Computed values

* Mg4Zn3O7 (space group I4/mmm): PET-OMat-S (machine-learned potential) (remark: without LO-TO splitting) maximum zone-center phonon frequency (no LO-TO splitting) 617 cm^-1
* CuSc2CrO6 (space group C2/m): HSE cell volume per atom 10.9 A^3/atom
* TlGaCl6 (space group R-3): TM cell volume per atom 23.1 A^3/atom
* SrPbSO6 (space group P312): HSE cell volume per atom 13.3 A^3/atom
* TiTaP (space group Pmmn): MACE-MPA-0 (machine-learned potential) (remark: doubtful: it relaxed to a cell whose proportions differ from the given one's by over 8%) lowest ω_opt(Γ) (< 0 if imaginary) 113.5 cm^-1
* ScAlN2 (space group P4/mmm), at 4 GPa: PBEsol on HSE06 bands + spin-orbit coupling (remark: doubtful: the result may have an error that comes from the set-up or the analysis) direction-averaged μe at room temperature 534.5 cm²/(V s), electron mobility perpendicular to the c axis at room temperature 766.1 cm²/(V s), electron mobility along the c axis at room temperature 71.25 cm²/(V s)
* Si4GeSn3 (space group Cm), -3% uniaxial deformation along [100], cell otherwise fixed: v2-sregTM D(E) averaged from about 0.2 eV below to about 0.2 eV above EF 0.029 states/eV per atom
* CdSnGeZnO4 (space group Pm), +4.5% shear strain between [010] and [001]: r²SCAN lowest ω_opt(Γ) (< 0 if imaginary) 54.18 cm^-1, mean clamped-ion dielectric constant 7.582, mean long-wavelength refractive index 2.754
* Ca2Sn3PbTe6 (space group C2): HSE cell volume per atom 32.9 A^3/atom
* PbHgSeTe (space group P3m1): r2SCANh calculated lowest direct band-gap energy E_dir 0.424 eV
* Hf4W (space group I4/m): HSE D(E) averaged from about 0.2 eV below to about 0.2 eV above EF 0.891 states/eV per atom
* BaLiIn3 (space group I-4m2): r²SCAN cell volume per atom 29.0 A^3/atom
* ZrAgGa2 (space group P4/mmm): vdW-DF-cx D(E) averaged from about 0.2 eV below to about 0.2 eV above EF 0.361 states/eV per atom, average Fermi velocity 6.199 10⁵ m/s
* GdScO3 (space group Pnma), +2% uniaxial strain along [100]: rigid-ion Morse (force field) lowest ω_opt(Γ) (< 0 if imaginary) 64.97 cm^-1
* wurtzite BN, strained +3.38% in shear between [1-100] and [11-20]: r2SCAN+D4 static dielectric constant κ 6.8; vs experiment: unstrained BN (phase not stated): static permittivity 7.1 (298 K, from infrared measurement)
* CGe2Si2 (space group R3m): GGA-PBEsol bulk modulus K 90 GPa